First-principles data

DFT-PBE gives BaSrTi2O6 (P4/mmm) (remark: without LO-TO splitting) an ω_max(Γ) of 683 1/cm.
DFT-PBE predicts that Zn3Cd3C2Te2 (Cmm2, No. 35) has a formation energy per atom of 0.4 eV atom⁻¹.